crystal & space group & functional & 4d-projected electron count per Ru site in the occupied bands & band center ε_4d − E$_{F}$ of occupied Ru states [eV] & 5d-projected electron count per Pt site in the occupied bands & band center ε_5d − E$_{F}$ of occupied Pt states [eV] \\
\hline
tetragonal RuPt & No. 129 & r²SCAN & 7.1 & -3.21 & 8.9 & -3.68 \\